Computed values

| Crystal | Space group | Case | Method | Lowest optical phonon at the zone centre (negative if imaginary) [cm⁻¹] |
|---|---|---|---|---|
| S<sub>3</sub>Se<sub>7</sub>SnW<sub>4</sub> | #156 | keeping the SnPt<sub>4</sub>S<sub>3</sub>Se<sub>7</sub> lattice | r²SCAN+rVV10 | 21.24 |
| TiTaSi | P4/nmm | - | hybrid DFT (HSE06) | 139.0 |
| AlHg<sub>2</sub>NaS<sub>4</sub> | #121 | - | DFT (PBEsol) | 20.60 |
| As<sub>4</sub>Ga<sub>6</sub>PSb | #156 | - | DFT (r2SCAN) | 36.37 |
| NiSi<sub>2</sub>V<sub>2</sub> | #71 | - | HISS | 89.51 |
| Cd<sub>2</sub>MgS<sub>4</sub>Zn | #160 | - | MACE-MPA-0 (machine-learned potential) | 32.96 |
| S<sub>2</sub>Se<sub>2</sub>SnTi | #6 | - | r²SCAN+D3(BJ) | 53.17 |
| Hf<sub>2</sub>OTi<sub>2</sub> | #123 | +2% strain along [110], no Poisson relaxation | PET-OMAD-S (machine-learned potential) | 124.4 |